{"formula": "MgK2BrClI2", "sg": "Immm", "xc": "HSE06", "remark": "doubtful: the cell and its end members may not have kept one structure", "mixing energy relative to K2MgCl2I2 and K2MgBr2I2 in the I4/mmm structure [meV atom⁻¹]": 0.569}